{"formula": "a-SiO2 with 4.1 surface OH sites per nm²", "case": "band of the rock of CH3 bonded to Si (the highest in wavenumber of 3 such; 2 modes per cell) at the reacting site after the step O-H* + O-SiMe2(NMe2)* → (O)2SiMe2* + HNMe2 (earlier: SiMe2(NMe2)2 binds at O-H and loses NMe2 as HNMe2), computational cell 1.5 nm² in area", "xc": "DFT (PBEsol)", "remark": "not checked against measurements; one small patch, and a learned potential made the glass; the product may have lower forms; rough, from few k-points", "IR band intensity per simulation cell (sum over both field directions parallel to the surface) [km/mol]": 240}
{"formula": "Si(001)-(2×1):H surface (termination intact outside the sites involved)", "case": "band of the antisymmetric Si-H stretch of SiH3 bonded to Si (2 modes per cell) at the reacting site after the step Si2H6(g) → Si2H5* + H* (at the two atoms of one dimer (bare Si and bare Ge)), computational cell 2.4 nm² in area", "xc": "rev-vdW-DF2", "remark": "not checked against measurements; the product may have lower forms", "IR intensity per cell from the dynamic dipole normal to the surface [km/mol]": 64}